Calculated properties

Formula; Space group; System; Method; Remark; Result; measured
Sn3GeSSe7; No. 6; atomically thin sheet, 2L; PBE+D3(BJ); -; m_h* (harmonic average over directions) 0.320 m_e; -
gallium aluminum arsenide Ga2AlAs3; No. 44; (100)-oriented surface, 6.1 Å thin film; HSE06@PBE; -; computed E_gap 0.9 eV; -
Sn4As3P; No. 221; -; LDA; -; DOS near E_F (about ±0.4 eV) 0.341 states/eV per atom; -
CaLi2; -; (10-10) film, about 11 Å thick; PBEsol; -; computed E_gap 0.0 eV; -
calcium cadmium iodide CaCdI4; No. 10; -; PBE+D3(BJ); -; lowest zone-center optical phonon frequency (negative if imaginary) 41.55 cm-1; -
NbCoSn; I-4m2; neutral O interstitial, under -1.5% of biaxial strain in the (001) plane, 24-atom cell; PBEsol; -; maximum host-atom displacement 0.181 Å; -
SiGe; No. 53; neutral Si-on-Ge antisite defect, 32-atom supercell at -3% (001) epitaxial strain; PBE0; doubtful; "computed largest gap near E_F 1.333 eV; computed HOMO-LUMO energy gap ΔE_HL 1.333 eV"; Si0.5Ge0.5 (alloy, amorphous): optical gap = 1.43 eV (film, hydrogenated a-Si,Ge:H, about 50 at.% Ge, magnetron sputtered, Tauc plot)
Ga3Se2S; No. 8; atomically thin sheet, layer number N = 1; LDA; doubtful: it includes the strain energy of another functional's geometry; formation enthalpy -0.6 eV per atom; -
yttrium gold germanide YAuGe; No. 186; (11-20)-oriented surface, 4.4 Å thin film; r2SCAN+rVV10; doubtful: it includes the strain energy of another functional's geometry; surface energy 1.5 J/m2; -
froodite (Bi2Pd); -; (001)-oriented surface, 16.8 Å thin film; r2SCAN; -; electron work function 4.2 eV; -
Sb4Se3Te3; Pmn21; sheet, 2 layers; LDA; -; ionization potential (IP) 4.7 eV; -
Bi2Sb2S3Te3; -; atomically thin sheet; PBE; doubtful; ionization potential (IP) 6.0 eV; -
TiSSe; P63mc; sheet, 3 layers; PBE; doubtful; electron affinity χ 6.0 eV; -
CoPtGeSi; No. 4; -; PBE; -; "cell length a 4.878 Å; unit-cell edge length b 4.586 Å; unit-cell parameter c 5.023 Å; density 10.64 g/cm^3; avg. NN distance r_NN 2.394 Å; angle between the a and c axes of the conventional cell 99.73 °"; -
Cd3STe2; No. 119; (100)-oriented surface, 9.1 Å thin film; PBEsol; -; ionization potential (IP) 5.4 eV; -
orthorhombic iron ditelluride; -; (010)-oriented surface, 15.4 Å thin film; rSCAN; doubtful; DOS near E_F (about ±0.2 eV) 0.365 states/eV per atom; -
indium aluminum nitride InAl5N6; No. 8; Sn incorporated on the Al sublattice (site 5 of 5), 1-in-15 replacement; PET-OMat-S (machine-learned potential); -; ΔE_sub 3.9 eV; -
Zn2SeTe; P3m1; (11-20) surface, 8.2 Å film; LDA; -; electron affinity χ 3.7 eV; -
TiNbRu2 intermetallic; -; thin (110)-oriented layer, t ≈ 9 Å, outermost Ru atoms replaced with Ir; PBEsol; doubtful; DOS near E_F (about ±0.2 eV) 0.608 states/eV per atom; -
tungsten tantalum telluride WTaTe4; No. 187; Nb incorporated on the W sublattice, 1-in-4 replacement; rev-vdW-DF2; -; ΔE_sub -1.2 eV; -
SnSi5C4Ge2; No. 1; -; revTPSS; -; DOS near E_F (about ±0.4 eV) 0.189 states/eV per atom; -
lead silicide Pb2Si; No. 44; (010)-oriented surface, 13.9 Å thin film; PET-OMAD-S (machine-learned potential); doubtful: the cells may differ in a second way, such as a distortion that only some of them made, so their differences needn't come from the stated change; surface energy -0.1 J/m2; -
CdHg3I3Br5; No. 25; -; MACE-MPA-0+D3(BJ) (machine-learned potential); -; "maximum zone-centre phonon frequency ω_max of the modelled cell 172.1 cm-1; CdHg3I8–CdHg3Br8 mixing energy (Pmm2 endmembers as reference) 6.187 meV/atom"; -
GaAlPSb; R3m; (11-20) surface, 4.1 Å film; PBEsol; -; electron affinity χ 3.8 eV; -